Computed values

PBEsol run on Ta8MnMo [P-1], at 5 GPa finished: calculated band gap = 0.00 eV